A film, in (10-10) orientation, of Rb2LiCrI6 (with a thickness of about 14 Å, orientation given in the ordered crystal's own axes) was studied in HSE, where its net moment equals 0.30 μB/atom. Within PET-OMat-S (machine-learned potential), NiAuSn6 (R-3, rhombohedral) is found to have an energy of formation of -0.09 eV/atom. Sn_Bi (next to 2 S and 4 Te) in a sheet of Bi2Sb4S4Te5 (on 1 of 4 sublattice sites) was studied in GGA-PBEsol, where its lattice constant a equals 4.130 Å, its lattice constant b equals 10.84 Å, its height between the outermost atoms equals 7.281 Å, its mean distance from the doped site to its 6 nearest neighbours equals 3.015 Å and its change in area per atom equals -0.097 %. Within GGA-PBEsol, the Ag3BrI2(010) surface (Imm2, orthorhombic) (20.2 Å slab) is found to have a surface energy of 0.09 J/m2. Ir3Co (R-3m, rhombohedral) was studied in HSE (remark: doubtful: it includes the strain energy of another functional's geometry), where its energy of formation equals -0.03 eV/atom. the Sr2Au3Ag(010) surface (Cm, monoclinic) (4.7 Å slab) was studied in GGA-PBEsol, where its surface energy equals 0.89 J/m2. Se_Br (site 1 of 2) in Rb2WClBr5 (I4mm, tetragonal) (on 1 of 20 sublattice sites) was studied in HISS, where its density of states within about 0.4 eV of the Fermi level equals 0.127 states/eV per atom. Within GGA-PBEsol, Sn substituting for As (site 2 of 2) in Ti3Ni4As4 (I-42m) (1 in 12) (remark: doubtful: the moment doesn't fit the electron count, so bands are partly filled on this k-mesh) is found to have a net spin moment of the cell of 0.765 μB and a largest spin moment on one atom of 0.113 μB.